Relaxed structures from a DFT study of Li on Zn's site next to Li on Zn's site in ZnO (P63mc)

They can include metastable forms and reference structures, such as a clean host or a free molecule. Learned potentials proposed many of the starting structures, and made any amorphous part.

A periodic cell (Li2O150Zn148), relaxed in r2SCAN:
300
Lattice="16.1778 0 0 -8.0889 14.0103 0 0 0 15.6339" pbc="T T T"
Zn 12.944 1.849 0.003
Zn 6.42 1.909 0.01
Zn 9.715 1.911 0.001
Zn -1.608 4.624 0.003
Zn 11.316 4.644 0.004
Zn 8.089 4.705 0.001
Zn -3.235 7.325 0.023
Zn 6.476 7.491 0
Zn -4.749 10.169 0.003
Zn -1.721 10.16 0.004
Zn 1.605 10.256 0.012
Zn 8.116 10.322 0
Zn 3.283 13.065 0.001
Li -6.723 13.248 0.115
Zn 0.297 13.278 0.134
Li -3.263 13.344 0.177
O -0.006 1.868 1.975
O 3.231 1.9 1.985
O 6.475 1.895 1.989
O 9.692 1.857 1.975
O 12.929 1.857 1.98
O -1.623 4.66 1.98
O 1.604 4.69 1.972
O 4.852 4.691 1.975
O 8.097 4.687 1.978
O 11.318 4.658 1.981
O -3.236 7.453 1.993
O -0.013 7.487 1.967
O 3.229 7.484 1.976
O 6.472 7.483 1.978
O 9.718 7.488 1.967
O -4.832 10.286 1.951
O -1.63 10.283 1.953
O 1.607 10.277 1.982
O 4.847 10.278 1.976
O 8.092 10.273 1.978
O -6.468 13.078 1.97
O -3.235 13.124 2.03
O -0.007 13.076 1.997
O 3.216 13.068 1.974
O 6.463 13.071 1.974
Zn 1.627 0.914 2.573
Zn 11.316 0.928 2.613
Zn 14.564 0.928 2.597
Zn 4.84 0.959 2.616
Zn 8.063 0.963 2.644
Zn 0.005 3.726 2.602
Zn 9.697 3.732 2.613
Zn 12.94 3.725 2.608
Zn 3.228 3.757 2.596
Zn 6.468 3.765 2.605
Zn -1.609 6.523 2.611
Zn 11.312 6.527 2.61
Zn 1.609 6.552 2.599
Zn 4.852 6.554 2.604
Zn 8.096 6.559 2.6
Zn -3.24 9.326 2.614
Zn -0.015 9.348 2.608
Zn 3.235 9.345 2.61
Zn 6.476 9.353 2.603
Zn 9.718 9.363 2.593
Zn 1.624 12.124 2.649
Zn 4.856 12.145 2.608
Zn -4.852 12.188 2.56
Zn -1.677 12.155 2.593
Zn 8.118 12.159 2.581
O 1.615 0.941 4.568
O 8.088 0.935 4.603
O 11.316 0.93 4.589
O 14.554 0.933 4.579
O 4.856 0.958 4.605
O -0.001 3.737 4.581
O 9.702 3.73 4.588
O 12.938 3.73 4.585
O 3.233 3.757 4.577
O 6.474 3.753 4.583
O -1.616 6.532 4.586
O 1.614 6.549 4.578
O 8.091 6.546 4.578
O 11.32 6.531 4.586
O 4.852 6.551 4.582
O -3.233 9.333 4.581
O -0.003 9.344 4.582
O 3.23 9.348 4.587
O 6.469 9.346 4.582
O 9.711 9.343 4.571
O -4.851 12.138 4.569
O -1.611 12.139 4.58
O 1.614 12.143 4.607
O 4.844 12.146 4.585
O 8.082 12.142 4.573
Zn 0.001 1.863 5.199
Zn 3.22 1.884 5.191
Zn 6.47 1.889 5.216
Zn 9.707 1.868 5.231
Zn 12.941 1.861 5.211
Zn -1.619 4.661 5.21
Zn 1.612 4.678 5.205
Zn 4.85 4.681 5.207
Zn 8.091 4.682 5.212
Zn 11.322 4.663 5.214
Zn -3.237 7.462 5.206
Zn -0.003 7.474 5.211
Zn 3.233 7.476 5.211
Zn 6.472 7.479 5.208
Zn 9.707 7.48 5.206
Zn -4.853 10.284 5.197
Zn -1.622 10.278 5.211
Zn 1.613 10.27 5.228
Zn 4.854 10.278 5.213
Zn 8.092 10.282 5.198
Zn -6.47 13.079 5.176
Zn -3.241 13.084 5.18
Zn -0.01 13.076 5.226
Zn 3.237 13.077 5.232
Zn 6.474 13.074 5.205
O -0.002 1.864 7.181
O 3.222 1.881 7.172
O 6.485 1.881 7.191
O 9.705 1.863 7.207
O 12.939 1.86 7.19
O -1.619 4.66 7.187
O 1.613 4.676 7.184
O 4.852 4.677 7.185
O 8.092 4.676 7.19
O 11.322 4.661 7.191
O -3.235 7.459 7.184
O -0.001 7.472 7.188
O 3.233 7.476 7.189
O 6.472 7.476 7.187
O 9.707 7.472 7.183
O -4.852 10.268 7.177
O -1.617 10.269 7.188
O 1.616 10.278 7.204
O 4.852 10.276 7.192
O 8.091 10.277 7.181
O -6.473 13.078 7.164
O -3.233 13.079 7.173
O 0.002 13.078 7.202
O 3.232 13.072 7.209
O 6.471 13.072 7.187
Zn 1.618 0.929 7.806
Zn 8.084 0.933 7.836
Zn 11.326 0.933 7.83
Zn 14.563 0.93 7.813
Zn 4.847 0.952 7.766
Zn 0.004 3.728 7.811
Zn 3.232 3.742 7.809
Zn 6.47 3.748 7.816
Zn 9.702 3.736 7.822
Zn 12.942 3.728 7.815
Zn -1.615 6.527 7.809
Zn 1.618 6.538 7.818
Zn 4.854 6.543 7.815
Zn 8.089 6.544 7.816
Zn 11.32 6.531 7.808
Zn -3.239 9.33 7.798
Zn -0.001 9.335 7.818
Zn 3.238 9.341 7.821
Zn 6.476 9.345 7.812
Zn 9.705 9.341 7.806
Zn -4.86 12.143 7.782
Zn -1.621 12.141 7.801
Zn 1.613 12.143 7.84
Zn 4.859 12.142 7.824
Zn 8.097 12.147 7.809
O 4.851 0.971 9.74
O 1.625 0.918 9.786
O 8.08 0.921 9.819
O 11.322 0.93 9.808
O 14.563 0.929 9.792
O 0.007 3.723 9.79
O 3.235 3.744 9.785
O 6.47 3.748 9.792
O 9.7 3.728 9.801
O 12.942 3.724 9.793
O -1.61 6.52 9.787
O 1.619 6.538 9.796
O 4.855 6.545 9.793
O 8.089 6.543 9.794
O 11.316 6.524 9.786
O -3.235 9.317 9.778
O 0.003 9.331 9.797
O 3.237 9.343 9.8
O 6.476 9.346 9.791
O 9.706 9.336 9.785
O -4.855 12.132 9.766
O -1.614 12.131 9.784
O 1.607 12.145 9.825
O 4.857 12.143 9.804
O 8.104 12.146 9.791
Zn -3.241 13.113 10.314
Zn 0.012 1.854 10.422
Zn 3.232 1.873 10.416
Zn 6.456 1.88 10.416
Zn 9.702 1.862 10.427
Zn 12.95 1.858 10.427
Zn -1.612 4.651 10.417
Zn 1.617 4.666 10.421
Zn 4.848 4.675 10.421
Zn 8.086 4.676 10.422
Zn 11.325 4.658 10.417
Zn -3.235 7.446 10.4
Zn -0.002 7.461 10.423
Zn 3.236 7.471 10.423
Zn 6.472 7.479 10.421
Zn 9.709 7.472 10.42
Zn -4.848 10.264 10.389
Zn -1.625 10.257 10.394
Zn 1.618 10.265 10.425
Zn 4.86 10.272 10.425
Zn 8.094 10.28 10.42
Zn -6.457 13.071 10.438
Zn -0.017 13.068 10.447
Zn 3.241 13.072 10.43
Zn 6.486 13.073 10.424
O -3.229 13.162 12.274
O 0.016 1.84 12.395
O 9.695 1.849 12.411
O 12.944 1.848 12.406
O 3.227 1.879 12.382
O 6.468 1.889 12.39
O -1.612 4.639 12.394
O 11.323 4.646 12.395
O 1.614 4.673 12.397
O 4.848 4.681 12.398
O 8.089 4.681 12.399
O -3.232 7.419 12.374
O -0.007 7.469 12.404
O 3.233 7.477 12.402
O 6.474 7.483 12.399
O 9.716 7.478 12.4
O -4.828 10.259 12.373
O -1.634 10.255 12.379
O 1.611 10.268 12.408
O 4.858 10.272 12.403
O 8.103 10.281 12.395
O -6.402 13.043 12.43
O 3.228 13.065 12.414
O 6.496 13.066 12.399
O -0.057 13.045 12.463
Zn -4.752 12.141 12.922
Zn -1.722 12.133 12.923
Zn 8.058 0.939 13.011
Zn 11.323 0.928 13.03
Zn 14.575 0.923 13.033
Zn 0.013 3.707 13.023
Zn 3.233 3.733 13.033
Zn 9.696 3.73 13.014
Zn 12.945 3.719 13.027
Zn 6.466 3.751 13.029
Zn -1.613 6.504 13.021
Zn 1.618 6.535 13.026
Zn 4.856 6.546 13.027
Zn 8.091 6.55 13.024
Zn 11.32 6.515 13.02
Zn -3.237 9.279 13.003
Zn -0.012 9.336 13.014
Zn 3.241 9.341 13.029
Zn 6.488 9.352 13.032
Zn 9.718 9.352 13.013
Zn 1.608 12.134 13.012
Zn 4.874 12.143 13.019
Zn 1.64 0.917 13.075
Zn 4.842 0.963 13.063
Zn 8.124 12.148 13.071
O -3.98 11.885 14.822
O -2.458 11.891 14.831
O 1.627 0.942 15.013
O 11.301 0.923 15.014
O 14.556 0.929 15.009
O 4.85 1.007 14.998
O 8.066 0.963 15.002
O 0.007 3.726 14.998
O 9.69 3.744 14.994
O 12.934 3.718 15.007
O 3.23 3.768 15.006
O 6.481 3.775 15.006
O -1.592 6.488 14.999
O 11.294 6.498 14.997
O 1.609 6.564 15.005
O 4.857 6.561 15.004
O 8.1 6.571 15.002
O -3.232 9.138 14.969
O -0.045 9.385 15.003
O 3.227 9.356 15.009
O 6.494 9.355 15.008
O 9.759 9.391 14.998
O 1.604 12.136 15.005
O 4.863 12.137 14.998
O 8.114 12.152 15.011
Zn 0.027 1.849 15.623
Zn 3.22 1.869 15.628
Zn 1.61 4.682 15.626
Zn 4.846 4.686 15.628
Zn -0.014 7.482 15.623
Zn 3.236 7.479 15.632
Zn 9.718 7.503 15.622
Zn 4.868 10.269 15.632
Zn 6.509 13.059 15.624

A periodic cell (Li2O150Zn148, charge -2), relaxed in r2SCAN:
300
Lattice="16.1778 0 0 -8.0889 14.0103 0 0 0 15.6339" pbc="T T T"
Zn 9.701 1.865 0.004
Zn 12.946 1.865 0.004
Zn -1.617 4.667 0.004
Zn 8.087 4.667 0.004
Zn 11.324 4.671 0.006
Zn -3.241 7.485 0.002
Zn -0.006 7.475 0
Zn 3.235 7.47 -0.001
Zn 6.475 7.475 0
Zn 9.711 7.485 0.002
Zn 3.235 13.077 0.002
O -0.012 1.879 1.979
O 3.235 1.881 1.975
O 6.482 1.879 1.979
O 9.711 1.871 1.985
O 12.937 1.871 1.985
O -1.622 4.673 1.985
O 1.615 4.676 1.979
O 4.855 4.676 1.979
O 8.091 4.673 1.985
O 11.324 4.669 1.987
O -3.235 7.464 1.984
O 0.002 7.468 1.983
O 3.235 7.472 1.982
O 6.468 7.468 1.983
O 9.704 7.464 1.984
O -4.854 10.256 1.974
O -1.61 10.262 1.975
O 1.621 10.271 1.979
O 4.849 10.271 1.979
O 8.079 10.262 1.975
O -6.486 13.077 1.982
O -3.222 13.077 1.982
O 0.014 13.077 1.979
O 3.235 13.077 1.984
O 6.456 13.077 1.979
Zn 1.621 0.901 2.543
Zn 4.848 0.901 2.543
Zn -4.854 12.178 2.487
Zn 8.082 0.929 2.593
Zn 11.324 0.931 2.606
Zn 14.566 0.929 2.593
Zn 0.002 3.732 2.598
Zn 3.235 3.727 2.589
Zn 6.467 3.732 2.598
Zn 9.704 3.736 2.609
Zn 12.943 3.736 2.609
Zn -1.618 6.541 2.607
Zn 1.618 6.536 2.605
Zn 4.852 6.536 2.605
Zn 8.088 6.541 2.607
Zn 11.324 6.542 2.606
Zn -0.003 9.343 2.597
Zn 3.235 9.34 2.603
Zn 6.473 9.343 2.597
Zn -3.24 9.351 2.583
Zn 9.709 9.351 2.583
Zn 1.614 12.141 2.599
Zn 4.856 12.141 2.599
Zn -1.646 12.155 2.552
Zn 8.116 12.155 2.552
O -4.854 12.135 4.538
O 1.612 0.946 4.558
O 4.858 0.946 4.558
O 8.095 0.937 4.58
O 11.324 0.935 4.589
O 14.553 0.937 4.58
O -0.004 3.743 4.584
O 3.235 3.747 4.577
O 6.473 3.743 4.584
O 9.707 3.737 4.591
O 12.94 3.737 4.591
O -1.617 6.537 4.59
O 1.618 6.54 4.588
O 4.852 6.54 4.588
O 8.087 6.537 4.59
O 11.324 6.535 4.589
O -3.231 9.331 4.573
O 0.006 9.335 4.583
O 3.235 9.338 4.587
O 6.464 9.335 4.583
O 9.701 9.331 4.573
O -1.604 12.135 4.564
O 1.623 12.139 4.584
O 4.847 12.139 4.584
O 8.073 12.135 4.564
Zn -6.466 13.073 5.135
Zn -3.242 13.073 5.135
Zn 0.005 1.864 5.188
Zn 3.235 1.863 5.168
Zn 6.465 1.864 5.188
Zn 9.704 1.867 5.211
Zn 12.943 1.867 5.211
Zn -1.618 4.67 5.214
Zn 1.618 4.668 5.206
Zn 4.852 4.668 5.206
Zn 8.087 4.67 5.214
Zn 11.324 4.671 5.217
Zn -3.237 7.476 5.207
Zn 0 7.473 5.212
Zn 3.235 7.472 5.214
Zn 6.47 7.473 5.212
Zn 9.706 7.476 5.207
Zn -4.854 10.286 5.164
Zn -1.62 10.278 5.187
Zn 1.616 10.274 5.209
Zn 4.854 10.274 5.209
Zn 8.089 10.278 5.187
Zn -0.005 13.074 5.191
Zn 3.235 13.075 5.211
Zn 6.475 13.074 5.191
O -6.475 13.077 7.134
O -3.233 13.077 7.134
O -0.005 1.871 7.173
O 3.235 1.872 7.157
O 6.475 1.871 7.173
O 9.708 1.869 7.192
O 12.94 1.869 7.192
O -1.619 4.671 7.195
O 1.617 4.672 7.188
O 4.853 4.672 7.188
O 8.089 4.671 7.195
O 11.324 4.67 7.197
O -3.236 7.47 7.189
O 0.001 7.471 7.194
O 3.235 7.472 7.196
O 6.469 7.471 7.194
O 9.705 7.47 7.189
O -4.854 10.269 7.154
O -1.616 10.27 7.172
O 1.618 10.273 7.191
O 4.852 10.273 7.191
O 8.086 10.27 7.172
O 0.004 13.077 7.176
O 3.235 13.076 7.192
O 6.466 13.077 7.176
Zn 1.621 0.926 7.778
Zn 4.849 0.926 7.778
Zn 8.083 0.931 7.809
Zn 11.324 0.933 7.821
Zn 14.564 0.931 7.809
Zn 0.002 3.731 7.815
Zn 3.235 3.727 7.809
Zn 6.468 3.731 7.815
Zn 9.705 3.735 7.823
Zn 12.943 3.735 7.823
Zn -1.619 6.54 7.822
Zn 1.617 6.536 7.824
Zn 4.853 6.536 7.824
Zn 8.089 6.54 7.822
Zn 11.324 6.542 7.821
Zn -3.241 9.348 7.802
Zn -0.006 9.344 7.816
Zn 3.235 9.342 7.824
Zn 6.476 9.344 7.816
Zn 9.711 9.348 7.802
Zn -4.854 12.147 7.759
Zn -1.628 12.146 7.785
Zn 1.613 12.144 7.817
Zn 4.857 12.144 7.817
Zn 8.097 12.146 7.785
O -4.854 12.143 9.733
O 1.618 0.933 9.753
O 4.851 0.933 9.753
O 8.086 0.933 9.786
O 11.324 0.934 9.799
O 14.561 0.933 9.786
O 0 3.734 9.792
O 3.235 3.733 9.785
O 6.47 3.734 9.792
O 9.706 3.736 9.801
O 12.942 3.736 9.801
O -1.62 6.539 9.8
O 1.616 6.537 9.802
O 4.853 6.537 9.802
O 8.089 6.539 9.8
O 11.324 6.54 9.798
O -3.239 9.344 9.778
O -0.003 9.342 9.794
O 3.235 9.341 9.802
O 6.473 9.342 9.794
O 9.708 9.344 9.778
O -1.621 12.143 9.76
O 1.615 12.143 9.794
O 4.854 12.143 9.794
O 8.09 12.143 9.76
Zn 0.014 1.856 10.42
Zn 3.235 1.852 10.416
Zn 6.456 1.856 10.42
Zn 9.699 1.863 10.428
Zn 12.948 1.863 10.428
Zn -1.613 4.669 10.43
Zn 1.621 4.661 10.43
Zn 4.849 4.661 10.43
Zn 8.083 4.669 10.43
Zn 11.324 4.673 10.431
Zn -3.237 7.486 10.427
Zn -0.002 7.477 10.432
Zn 3.235 7.471 10.433
Zn 6.472 7.477 10.432
Zn 9.707 7.486 10.427
Zn -4.854 10.298 10.42
Zn -1.627 10.287 10.422
Zn 1.612 10.277 10.431
Zn 4.857 10.277 10.431
Zn 8.097 10.287 10.422
Zn -6.46 13.074 10.404
Zn -3.248 13.074 10.404
Zn -0.016 13.072 10.423
Zn 3.235 13.073 10.43
Zn 6.486 13.072 10.423
O 0.004 1.862 12.387
O 3.235 1.857 12.376
O 6.466 1.862 12.387
O 9.704 1.866 12.403
O 12.944 1.866 12.403
O -1.615 4.67 12.406
O 1.621 4.666 12.404
O 4.849 4.666 12.404
O 8.085 4.67 12.406
O 11.324 4.672 12.407
O -3.236 7.48 12.401
O 0 7.475 12.407
O 3.235 7.472 12.409
O 6.469 7.475 12.407
O 9.706 7.48 12.402
O -4.854 10.291 12.379
O -1.624 10.281 12.389
O 1.615 10.275 12.406
O 4.855 10.275 12.406
O 8.094 10.281 12.389
O -6.464 13.076 12.353
O -3.244 13.076 12.353
O -0.01 13.074 12.391
O 3.235 13.072 12.405
O 6.48 13.074 12.391
Zn 8.074 0.927 13.033
Zn 11.324 0.931 13.034
Zn 14.574 0.927 13.033
Zn 0.005 3.718 13.037
Zn 3.235 3.703 13.042
Zn 6.465 3.718 13.037
Zn 9.703 3.734 13.034
Zn 12.945 3.734 13.034
Zn -1.622 6.543 13.036
Zn 1.615 6.532 13.038
Zn 4.855 6.532 13.038
Zn 8.092 6.543 13.036
Zn 11.324 6.548 13.034
Zn 3.235 9.345 13.038
Zn -3.251 9.366 13.038
Zn -0.018 9.353 13.04
Zn 6.488 9.353 13.04
Zn 9.721 9.366 13.038
Zn 1.601 12.149 13.039
Zn 4.868 12.149 13.039
Zn 1.628 0.902 13.071
Zn 4.842 0.902 13.071
Zn -4.854 12.174 13.132
Zn -1.659 12.16 13.073
Zn 8.129 12.16 13.073
O 1.607 0.948 14.998
O 4.863 0.948 14.998
O 8.099 0.941 15.006
O 11.324 0.939 15.01
O 14.548 0.941 15.006
O -0.011 3.737 15.01
O 3.235 3.729 15.012
O 6.481 3.737 15.01
O 9.71 3.737 15.011
O 12.938 3.737 15.011
O -1.623 6.535 15.012
O 1.615 6.533 15.014
O 4.855 6.534 15.014
O 8.092 6.535 15.012
O 11.324 6.531 15.01
O -3.243 9.329 15.007
O -0.007 9.337 15.013
O 3.235 9.342 15.015
O 6.477 9.337 15.013
O 9.713 9.329 15.007
O -1.608 12.141 15.002
O 1.619 12.15 15.012
O 4.851 12.15 15.012
O 8.078 12.141 15.002
O -4.854 12.163 15.02
Zn 0.03 1.835 15.624
Zn 3.235 1.789 15.611
Zn 6.44 1.835 15.624
Zn 1.62 4.649 15.629
Zn 4.849 4.649 15.629
Zn -1.648 10.32 15.619
Zn 1.605 10.282 15.629
Zn 4.865 10.282 15.629
Zn 8.118 10.32 15.619
Zn -4.854 10.373 15.609
Li -6.434 13.072 15.624
Li -3.274 13.072 15.624
Zn -0.047 13.07 15.624
Zn 6.516 13.07 15.624

A periodic cell (Li2O150Zn148), relaxed in HSEsol:
300
Lattice="16.0773 0 0 -8.0386 13.9233 0 0 0 15.5023" pbc="T T T"
Zn 12.864 1.84 0.001
Zn 6.383 1.895 0.008
Zn 9.656 1.903 -0.001
Zn -1.598 4.598 0.001
Zn 11.246 4.617 0.002
Zn 8.038 4.675 -0.001
Zn -3.215 7.283 0.02
Zn -4.719 10.104 0.002
Zn -1.711 10.092 0.003
Zn 1.595 10.194 0.009
Li -6.699 13.176 0.121
Zn 0.306 13.202 0.136
Li -3.245 13.258 0.174
O -4.802 10.221 1.936
O -1.619 10.219 1.938
O 9.632 1.846 1.96
O 12.849 1.847 1.965
O -0.007 1.858 1.961
O 3.212 1.886 1.971
O 6.435 1.882 1.974
O -1.613 4.632 1.965
O 11.248 4.63 1.966
O 1.595 4.66 1.958
O 4.822 4.662 1.96
O 8.046 4.657 1.963
O -3.216 7.408 1.978
O -0.012 7.44 1.952
O 3.21 7.437 1.961
O 6.432 7.436 1.963
O 9.657 7.441 1.952
O 1.597 10.214 1.967
O 4.817 10.214 1.961
O 8.042 10.209 1.964
O -6.43 12.997 1.962
O -3.214 13.038 2.016
O -0.005 12.996 1.983
O 3.196 12.988 1.959
O 6.422 12.991 1.96
Zn -4.822 12.11 2.54
Zn 1.615 0.911 2.551
Zn 11.246 0.923 2.589
Zn 14.472 0.923 2.575
Zn 4.811 0.95 2.591
Zn 8.015 0.959 2.622
Zn 0.005 3.704 2.578
Zn 3.208 3.733 2.572
Zn 6.428 3.74 2.581
Zn 9.637 3.71 2.589
Zn 12.86 3.703 2.584
Zn -1.6 6.484 2.587
Zn 1.6 6.51 2.575
Zn 4.822 6.513 2.58
Zn 8.045 6.517 2.576
Zn 11.242 6.487 2.587
Zn -3.22 9.269 2.591
Zn -0.014 9.29 2.584
Zn 3.215 9.287 2.586
Zn 6.435 9.295 2.579
Zn 9.657 9.303 2.569
Zn 1.615 12.049 2.626
Zn -1.663 12.079 2.572
Zn 4.826 12.07 2.584
Zn 8.064 12.082 2.559
O 1.605 0.936 4.534
O 14.463 0.927 4.544
O -0.001 3.715 4.545
O 3.213 3.734 4.541
O 6.433 3.729 4.547
O 12.857 3.708 4.549
O -1.606 6.493 4.549
O 1.604 6.508 4.541
O 4.822 6.51 4.545
O 8.041 6.505 4.541
O 11.249 6.491 4.549
O -3.213 9.275 4.546
O -0.003 9.286 4.545
O 6.428 9.288 4.545
O 9.651 9.284 4.534
O -4.821 12.063 4.535
O -1.6 12.064 4.545
O 4.814 12.071 4.549
O 8.031 12.067 4.538
O 8.038 0.93 4.568
O 11.246 0.924 4.552
O 4.826 0.951 4.567
O 9.642 3.707 4.551
O 3.21 9.29 4.55
O 1.605 12.068 4.571
Zn 3.201 1.872 5.145
Zn -6.43 12.999 5.131
Zn -3.221 13.003 5.136
Zn 0.001 1.853 5.154
Zn 6.429 1.876 5.17
Zn 9.647 1.857 5.186
Zn 12.861 1.85 5.166
Zn -1.609 4.633 5.164
Zn 1.603 4.649 5.16
Zn 11.251 4.635 5.168
Zn 4.82 4.652 5.161
Zn 8.04 4.652 5.166
Zn -3.217 7.416 5.161
Zn -0.002 7.427 5.165
Zn 3.213 7.43 5.165
Zn 6.432 7.433 5.162
Zn 9.647 7.434 5.16
Zn -4.823 10.219 5.152
Zn -1.611 10.214 5.166
Zn 1.604 10.206 5.182
Zn 4.823 10.214 5.167
Zn 8.042 10.217 5.153
Zn -0.008 12.995 5.181
Zn 3.217 12.996 5.187
Zn 6.433 12.993 5.16
O 12.858 1.849 7.132
O -0.002 1.853 7.123
O 3.202 1.869 7.113
O 6.444 1.869 7.133
O 9.645 1.852 7.148
O -1.609 4.632 7.129
O 1.603 4.647 7.125
O 4.822 4.648 7.127
O 8.042 4.647 7.131
O 11.252 4.632 7.132
O -3.215 7.413 7.125
O -0.001 7.425 7.129
O 3.213 7.43 7.13
O 6.431 7.43 7.128
O 9.647 7.426 7.124
O -4.822 10.204 7.119
O -1.607 10.205 7.13
O 1.606 10.214 7.145
O 4.822 10.212 7.133
O 8.04 10.213 7.122
O -6.433 12.997 7.106
O -3.213 12.998 7.116
O 0.003 12.997 7.144
O 6.43 12.992 7.129
O 3.212 12.992 7.15
Zn 1.608 0.923 7.737
Zn 4.817 0.946 7.7
Zn 14.472 0.925 7.746
Zn 0.003 3.705 7.744
Zn 3.212 3.719 7.742
Zn 6.429 3.725 7.748
Zn 12.862 3.705 7.748
Zn -1.605 6.487 7.742
Zn 1.608 6.498 7.75
Zn 4.823 6.503 7.747
Zn 8.038 6.504 7.748
Zn 11.249 6.491 7.741
Zn -3.219 9.272 7.73
Zn 6.435 9.287 7.745
Zn 9.644 9.283 7.738
Zn -4.83 12.068 7.715
Zn -1.611 12.065 7.734
Zn 8.046 12.071 7.741
Zn 8.034 0.928 7.767
Zn 11.255 0.927 7.762
Zn 9.642 3.713 7.755
Zn 0 9.277 7.75
Zn 3.218 9.283 7.753
Zn 1.604 12.068 7.772
Zn 4.829 12.067 7.756
O 1.614 0.913 9.705
O 8.03 0.915 9.738
O 11.252 0.924 9.728
O 14.473 0.923 9.711
O 4.821 0.964 9.66
O 0.006 3.7 9.709
O 3.215 3.72 9.705
O 6.43 3.724 9.712
O 9.64 3.705 9.721
O 12.862 3.702 9.713
O -1.6 6.48 9.706
O 1.609 6.497 9.715
O 4.825 6.504 9.713
O 8.039 6.502 9.713
O 11.246 6.484 9.705
O -3.215 9.259 9.696
O 0.004 9.272 9.716
O 3.217 9.285 9.719
O 6.436 9.288 9.711
O 9.645 9.277 9.704
O -4.825 12.056 9.685
O -1.604 12.056 9.704
O 1.598 12.069 9.744
O 4.827 12.068 9.723
O 8.053 12.071 9.71
Zn -3.221 13.031 10.224
Zn 0.012 1.843 10.332
Zn 12.869 1.847 10.337
Zn 3.212 1.861 10.326
Zn 6.417 1.868 10.326
Zn 9.642 1.851 10.338
Zn -1.602 4.623 10.327
Zn 1.608 4.637 10.331
Zn 4.818 4.646 10.332
Zn 8.035 4.647 10.332
Zn 11.255 4.63 10.328
Zn -3.215 7.4 10.311
Zn -0.001 7.414 10.333
Zn 3.216 7.425 10.334
Zn 6.432 7.432 10.332
Zn 9.648 7.425 10.33
Zn -4.819 10.199 10.298
Zn -1.615 10.192 10.302
Zn 1.608 10.202 10.335
Zn 4.829 10.208 10.335
Zn 8.044 10.216 10.331
Zn -6.418 12.99 10.347
Zn 3.22 12.991 10.34
Zn 6.445 12.992 10.334
Zn -0.016 12.987 10.357
O -3.21 13.079 12.17
O 0.015 1.83 12.292
O 9.635 1.839 12.308
O 12.863 1.837 12.304
O 3.207 1.867 12.28
O 6.429 1.876 12.287
O -1.602 4.612 12.292
O 1.604 4.643 12.295
O 11.253 4.618 12.292
O 4.819 4.651 12.296
O 8.039 4.652 12.297
O -3.212 7.374 12.271
O -0.006 7.422 12.301
O 3.213 7.431 12.299
O 6.433 7.436 12.296
O 9.655 7.431 12.297
O -4.799 10.194 12.269
O -1.623 10.188 12.273
O 1.601 10.205 12.306
O 4.827 10.208 12.3
O 8.053 10.217 12.293
O -6.362 12.961 12.327
O 3.208 12.984 12.311
O 6.455 12.986 12.296
O -0.057 12.963 12.36
Zn -4.721 12.063 12.807
Zn -1.713 12.054 12.805
Zn 8.009 0.932 12.9
Zn 11.253 0.923 12.919
Zn 14.484 0.918 12.922
Zn 4.812 0.956 12.948
Zn 0.012 3.686 12.911
Zn 3.213 3.71 12.922
Zn 6.426 3.727 12.918
Zn 9.636 3.708 12.903
Zn 12.864 3.697 12.915
Zn -1.603 6.465 12.909
Zn 1.608 6.494 12.914
Zn 4.826 6.505 12.915
Zn 8.04 6.509 12.912
Zn 11.25 6.476 12.908
Zn -3.217 9.222 12.891
Zn -0.011 9.278 12.902
Zn 3.221 9.283 12.918
Zn 6.447 9.294 12.92
Zn 9.658 9.293 12.901
Zn 1.597 12.059 12.901
Zn 4.844 12.067 12.907
Zn 1.629 0.91 12.963
Zn 8.074 12.073 12.958
O -3.93 11.8 14.69
O -2.462 11.803 14.697
O -3.213 9.082 14.844
O 1.614 0.941 14.888
O 11.232 0.918 14.89
O 14.464 0.924 14.885
O 4.821 0.999 14.872
O 8.021 0.959 14.878
O 0.006 3.705 14.874
O 3.211 3.743 14.882
O 6.44 3.75 14.881
O 9.631 3.724 14.87
O 12.853 3.696 14.883
O -1.583 6.45 14.874
O 1.6 6.521 14.88
O 4.827 6.519 14.88
O 8.049 6.528 14.878
O 11.225 6.459 14.873
O -0.044 9.326 14.878
O 3.207 9.297 14.885
O 6.453 9.296 14.884
O 9.698 9.332 14.874
O 1.598 12.063 14.882
O 4.833 12.061 14.873
O 8.057 12.076 14.886
Zn 0.023 1.842 15.491
Zn 3.201 1.855 15.495
Zn 1.601 4.651 15.493
Zn 4.816 4.656 15.495
Zn -0.012 7.434 15.489
Zn 3.216 7.432 15.498
Zn 6.435 7.443 15.5
Zn 9.656 7.455 15.489
Zn 4.838 10.205 15.498
Zn 8.066 10.256 15.5
Zn 3.264 12.985 15.501
Zn 6.465 12.98 15.491
